Computed values

HSEsol gives a PdCuSn(001) slab [I4/mmm] (13.5 Å film) (remark: doubtful: it includes the strain energy of another functional's geometry) a surface energy σ of 0.97 J m⁻².
When AlP (F-43m) is measured, the Debye temperature is 687 K (300 K). optB88-vdW predicts that zinc-blende AlP [F-43m] has a polycrystalline P-wave velocity of 7.917 km s⁻¹, a transverse elastic wave velocity in the polycrystal of 4.540 km s⁻¹ and an elastic Debye temperature θ<sub>D</sub> of 542.3 K.
DFT (PBEsol) predicts that the (100) surface of AlB5N6 [C2] (7.9 Å film) has a surface energy σ of 2.41 J m⁻².
HSE12s predicts that the (001) surface of rock-salt InSe [Fm-3m] (11.6 Å film) (remark: doubtful: it includes the strain energy of another functional's geometry) has a surface energy σ of 0.20 J m⁻².
mBEEF predicts that a neutral V interstitial in Ta4V2C3 [P3m1] (36-atom cell, from the pure elements) (remark: doubtful: it includes the strain energy of another functional's geometry) has a formation energy of 4.74 eV.
DFT (PBEsol) gives an AgCdAlTe<sub>3</sub>(010) slab [Cm] (6.6 Å film) a CBM depth below vacuum of 4.36 eV.
MEAM (force field) predicts that CrNi<sub>5</sub> [Amm2] has a bulk modulus B of 184 GPa.
r2SCAN+rVV10 gives a Sr<sub>2</sub>ZrO<sub>4</sub>(010) slab [Pbam] (5.1 Å film) a CBM depth below vacuum of 1.22 eV.
hybrid DFT (HSE06) gives the Ge<sub>Sb</sub> defect (site 3 of 3) in Ga<sub>7</sub>As<sub>2</sub>Sb<sub>5</sub> [I-4m2] (1 in 10) a substitution energy E<sub>sub</sub> of 0.90 eV.
hybrid DFT (HSE06) gives vanadium incorporated on the titanium sublattice in Ti<sub>4</sub>CrGa<sub>3</sub> [I4/mmm] (1 in 16) a near-Fermi-level density of states (DOS, window half-width ≈ 0.4 eV) of 0.526 states/eV per atom.
hybrid DFT (HSE06) gives Rb<sub>2</sub>LiCrBr<sub>6</sub> [P-3m1] a formation energy of -1.61 eV per atom.
hybrid DFT (HSE06) predicts that a film, in (001) orientation, of FeF<sub>2</sub> (about 10 Å thick, with Br for the outermost F) has a maximum site-projected spin moment of 3.645 μ_B.
SevenNet-0 (machine-learned potential) gives the (11-20) surface of Ir2BiO6 [P-31m] (5.3 Å film) (remark: not the ground state) a surface energy σ of 0.93 J m⁻².
HISS predicts that the Ge<sub>Si</sub> defect in alpha-FeSi<sub>2</sub> (1 in 16) has a near-Fermi-level density of states (DOS, window half-width ≈ 0.4 eV) of 0.222 states/eV per atom.
MACE-MPA-0 (machine-learned potential) predicts that a Sr<sub>2</sub>NiCu<sub>3</sub>Si<sub>2</sub>(11-20) slab [P3m1] (10.2 Å film) has a surface energy σ of 1.01 J m⁻².
TM predicts that the (11-20) surface of InSnBi [P3m1] (6.8 Å film) (remark: doubtful) has a near-Fermi-level density of states (DOS, window half-width ≈ 0.2 eV) of 0.336 states/eV per atom.